Computed values

1. ZrHf3C2Sb2 (#156): r2SCAN Hf 5d orbital occupancy per atom 3.0, Zr 4d orbital occupancy per atom 3.0, occupied Zr 4d band center relative to the Fermi level -2.88 eV, C 2p orbital occupancy per atom 3.3, occupied C 2p band center relative to the Fermi level -3.66 eV, Sb 5s orbital occupancy per atom 1.5
2. Ga6Au2LaBa3 (#191): r2SCAN energy width ΔE of the hyperbolic window 0.00 eV, mean interband ε″ (800–2500 nm) 27
3. Bi4ZnY2 (#115): r²SCAN+rVV10 average Bader charge of Y 1.64 e, average Bader charge of Zn -0.11 e, average Bader charge of Bi -0.79 e
4. Nb2Nd4Na2K2O13 (#15): HSE06 (remark: 4f levels left out) calculated E_g (direct) 5.49 eV
5. CuPdSr2As4 (#38): r2SCAN bare plasma frequency ω_pl 4.76 eV, RMS Fermi velocity 6.69 ×10⁵ m/s, ρλ 15.7 ×10⁻¹⁶ Ω m², plasma frequency along the direction where it is lowest 2.15 eV, ħω_p (max) 6.49 eV, ρ_0λ along the best axis 9.45 ×10⁻¹⁶ Ω m²
6. CdPaCl6 (R-3): r²SCAN+rVV10 unsigned on-site spin magnetic moment (Pa, w/ SOC) 0.86 μ_B, total spin magnetic moment with spin-orbit coupling 0.93 μB per formula unit
7. RbInSb (C2/m): HSE06 calculated E_g (direct) 0.70 eV, calculated energy gap including spin-orbit interaction 0.40 eV, calculated minimum direct band gap with spin-orbit coupling 0.63 eV
8. Zn2Pt4ZrMg (#123): r2SCAN mean atoms-in-molecules (AIM) basin volume for Mg 5.1 Å3, mean atoms-in-molecules (AIM) basin volume for Zr 11.8 Å3, mean atoms-in-molecules (AIM) basin volume for Pt 21.5 Å3, mean atoms-in-molecules (AIM) basin volume for Zn 11.4 Å3